Cl_O defect in amorphous InGaZnO4 with a low mass density of 5.53 g cm⁻³, mean value over the sites by HISS + transition-state theory with r²SCAN prefactors (remark: a learned potential made the glass; not checked against measurements; a lower hop is often missed; one hop doesn't show how mobile it is) -> log10 of the Cl jump frequency per second via the lowest-barrier path, q = +1, at 100 °C -1.5, log10 of the Cl jump frequency per second via the lowest-barrier path, q = +1, at 250 °C 2.7, log10 of the Cl jump frequency per second via the lowest-barrier path, q = +1, at 400 °C 5.0